First-principles data

Task: estimate the DFT-r2SCAN result for gold replacing zinc (AuZn) in tetragonal AlCu₄Zn₄ in I4/mmm, No. 139 (1 in 12).
Answer: substitution energy -0.3 eV

Q: What does DFT (LDA) give for copper replacing cobalt (CuCo) in hexagonal Co₃Ta in P6₃/mmc, No. 194 (1 in 18) (remark: doubtful: the average over energy may be far from the value at the Fermi level itself, and can even change the other way)?
A: The density of states within about 0.4 eV of the Fermi level is 1.100 states/eV per atom.

Q: What does DFT-HSE06 give for Pd5Sn in Cmme?
A: The density of states within about 0.4 eV of the Fermi level is 0.451 states/eV per atom.

Q: What does DFT-HSE06 give for monoclinic Mg₂MnS₆Sc₂ in C2/m, No. 12?
A: The largest spin moment on one atom is 4.530 μB.